crystal  space group  system  functional  remark  result  experiment
CuAu-I-type GaSb0.5As0.5  -  -  RPBE  -  calculated VBM–CBM gap 0.00 eV  GaSb0.5As0.5 (alloy, F-43m): band gap = 0.81 eV
CdMn2SiO5  #129  -  PBE+U  -  E_f -2.27 eV atom⁻¹  -
In3GaAl2N6  #8  (001) in-plane biaxial strain of +1.2%  DFT-PBEsol  -  lattice parameter a 12.38 angstrom; b-axis length 3.357 angstrom; unit-cell edge length c 7.870 angstrom; mass density 5.802 g/cm3; avg. NN distance rNN 1.989 angstrom; minimum distance from In to its nearest neighbors 2.092 angstrom  -
1T-HfSe2  #164  -  rev-vdW-DF2  -  bulk modulus K 35 GPa  -
La8N4Te3Se3  #6  -  MACE-MPA-0 (machine-learned potential)  -  bulk modulus K 54 GPa  -
AgPO3  Fd-3m  -  DFT-PBEsol  without LO-TO splitting  highest-frequency Γ mode without LO–TO splitting 824 cm-1  -
BaAgFeAs2  #22  -  DFT-PBEsol  doubtful: it includes the strain energy of another functional's geometry  E_f -0.43 eV atom⁻¹  -
LuCuF2Cl2  #99  -  r2SCAN+rVV10  -  E_f -2.54 eV atom⁻¹  -